Computed values

## a free-standing (111) film of 5 cation layers cut from monoclinic (P21/c) Hf0.5Zr0.5O2, Hf and Zr in alternate planes, with 1 NH3 taken up on each face per 49 Å² cell
r2SCAN+rVV10 results
remark: not checked against measurements
surface energy (mean of both faces, relative to the crystal and free NH3 at 0 K): 1.12 J/m2
energy relative to the bulk monoclinic (P21/c) phase and free NH3 at 0 K: 341.6 meV per cation
energy change from the bare film (per NH3 taken up, negative if favorable): -1.609 eV

## freestanding (110)-oriented monoclinic HfO2 (P21/c) thin film with a thickness of 8 cation layers, adsorbate-free (1 × 2) surface unit cell
r2SCAN on r2SCAN+rVV10 geometries results
remark: not checked against measurements
surface energy (mean of both faces): 1.66 J/m2
energy relative to the bulk monoclinic (P21/c) phase: 490.9 meV per cation
magnitude of the difference between its faces' vacuum levels: 0.00 eV

## freestanding (011)-oriented monoclinic ZrO2 (P21/c) thin film with a thickness of 5 cation layers, no adsorbates
HSE06 on r2SCAN+rVV10 geometries results
remark: not checked against measurements
surface energy (mean of both faces): 1.63 J/m2
energy relative to the bulk monoclinic (P21/c) phase: 769.9 meV per cation
magnitude of the difference between its faces' vacuum levels: 0.40 eV